DFT results

Q: What does r²SCAN+rVV10 give for C5HfNbTi3 (R3m, No. 160)?
A: The density of states within about 0.4 eV of the Fermi level is 0.206 states/eV per atom.

Task: estimate the SevenNet-l3i5 (machine-learned potential) result for BC2Fe3Sc6Zn3 (C2/m, No. 12).
Answer: energy of formation -0.36 eV per atom